We ran r2SCAN meta-GGA on the (10-11) surface of Co2Sn3Te3 (R-3) (ending in half a plane of Sn2Te2 over SnTe2) and found that its half the trace of the surface stress tensor (tensile positive) is 0.1 N/m.
When diffusion of interstitial chlorine in TiO2 (I41/amd) (anatase, charge state +1) is calculated with r2SCAN meta-GGA, the migration barrier in the (0 0 1) plane is 1.09 eV and the upper bound for the barrier height of long-range 3-D migration is 1.13 eV.
When the K2MnS2 (130) surface (Ibam) (K-terminated, with half a layer of S and KS beneath) is calculated with r²SCAN+rVV10, the outward relaxation of surface K atoms relative to the slab center is -0.07 angstrom.
We ran r2SCAN meta-GGA on the (110) surface of Nb2RuPtSn2 (I-42d) (ending in Nb2RuPtSn2 over Nb2RuPtSn2, from the bulk band edges) and found that its electron affinity (EA) is 3.93 eV.
We ran HSE06 hybrid DFT on the Ba2MgAs2 (100) surface (Cmc21) (Ba2MgAs2-terminated, with Ba2MgAs2 beneath, from the bulk band edges) and found that its ionization energy is 3.73 eV.
When PdF2 (P21/c) is calculated with r²SCAN+rVV10, the closest Pd–F contact distance is 1.98 angstrom.
When an antimony-site vacancy in ordered ZnSiSb0.5As1.5 (C2) (growth conditions most conducive to defect formation) is calculated with r²SCAN with HSE06 band edges (remark: further charges may be stable), the ΔHf (EF = E_VBM + Eg/2) is 2.01 eV.
When the Ca3Sn2O7 (100) surface (Cmc21) (O-terminated, with Ca beneath, from the bulk band edges) is calculated with r2SCAN meta-GGA, the ionization energy is 5.15 eV.